ZrCoH3 (space group Cmcm) | DFT-r2SCAN | electron occupation of the 4d subshell per zirconium atom 3.1 | zirconium 4d band centre (filled states only, Fermi level at zero) -3.99 eV | electron occupation of the 3d subshell per cobalt atom 7.8 | cobalt 3d band centre (filled states only, Fermi level at zero) -2.69 eV | electron occupation of the 1s subshell per hydrogen atom 1.2 | hydrogen 1s band centre (filled states only, Fermi level at zero) -7.01 eV
scandium tantalum carbide ScTaC (space group Pmmn) | DFT-r2SCAN | electron occupation of the 3d subshell per scandium atom 1.8 | scandium 3d band centre (filled states only, Fermi level at zero) -1.80 eV | electron occupation of the 5d subshell per tantalum atom 3.8 | tantalum 5d band centre (filled states only, Fermi level at zero) -3.10 eV | electron occupation of the 2p subshell per carbon atom 3.4 | carbon 2p band centre (filled states only, Fermi level at zero) -4.05 eV
strontium lutetium oxide (space group Pnma) | DFT-r2SCAN | electron occupation of the 5d subshell per lutetium atom 1.2 | normalized first moment of the occupied Lu 5d projected density of states about the VBM -2.51 eV | electron occupation of the 4f subshell per lutetium atom 14 | normalized first moment of the occupied Lu 4f projected density of states about the VBM -1.70 eV | electron occupation of the 2p subshell per oxygen atom 5.0 | normalized first moment of the occupied O 2p projected density of states about the VBM -1.93 eV
radium lutetium copper selenide RaLuCuSe3 (space group Cmcm) | r2SCAN+rVV10 | electron occupation of the 5d subshell per lutetium atom 2.0 | electron occupation of the 4f subshell per lutetium atom 14 | normalized first moment of the occupied Lu 4f projected density of states about the VBM -4.93 eV | electron occupation of the 3d subshell per copper atom 9.8 | normalized first moment of the occupied Cu 3d projected density of states about the VBM -1.89 eV | electron occupation of the 4p subshell per selenium atom 5.0
C18H8N2 (space group P21/c) | r2SCAN+rVV10 | electron occupation of the 2p subshell per carbon atom 2.7 | normalized first moment of the occupied C 2p projected density of states about the VBM -4.68 eV | electron occupation of the 1s subshell per hydrogen atom 0.7 | normalized first moment of the occupied H 1s projected density of states about the VBM -5.79 eV | electron occupation of the 2p subshell per nitrogen atom 3.6 | normalized first moment of the occupied N 2p projected density of states about the VBM -3.29 eV
Heusler Fe2GeTi | DFT-r2SCAN | electron occupation of the 3d subshell per iron atom 7.1 | normalized first moment of the occupied Fe 3d projected density of states about the VBM -1.91 eV | electron occupation of the 3d subshell per titanium atom 3.0 | normalized first moment of the occupied Ti 3d projected density of states about the VBM -2.66 eV | electron occupation of the 4s subshell per germanium atom 1.3 | normalized first moment of the occupied Ge 4s projected density of states about the VBM -10.34 eV
O11Rb2Sb4 (space group C2/m) | DFT-r2SCAN | electron occupation of the 4p subshell per rubidium atom 6.0 | normalized first moment of the occupied Rb 4p projected density of states about the VBM -8.43 eV | electron occupation of the 5s subshell per antimony atom 0.7 | normalized first moment of the occupied Sb 5s projected density of states about the VBM -7.81 eV | electron occupation of the 5p subshell per antimony atom 1.1 | normalized first moment of the occupied Sb 5p projected density of states about the VBM -4.26 eV
yttrium copper phosphide YCu4P3 (space group P4/nmm) | DFT-r2SCAN | electron occupation of the 4d subshell per yttrium atom 2.3 | yttrium 4d band centre (filled states only, Fermi level at zero) -3.96 eV | electron occupation of the 3d subshell per copper atom 9.7 | copper 3d band centre (filled states only, Fermi level at zero) -3.80 eV | electron occupation of the 3p subshell per phosphorus atom 4.1 | phosphorus 3p band centre (filled states only, Fermi level at zero) -5.00 eV